Calculated properties

At the DFT-PBE level, Fe6TaTi (space group P6_3/mmc, hexagonal) shows a largest on-site spin moment of 2.030 μB.

At the DFT-r2SCAN level, an ultrathin sheet of manganese(II) fluoride (MnF2) shows a largest on-site spin moment of 4.621 μB.